Calculated properties

vdW-DF3-opt1 gives the (11-20) surface of TaGe2 in P6222 (6.6 Å film) (remark: doubtful: it includes the strain energy of another functional's geometry) an E$_{surf}$ of 1.7 J/m². PBEsol predicts that the (11-20) surface of CaYSeS in R3m (4.0 Å film) has an E$_{surf}$ of 1.0 J/m².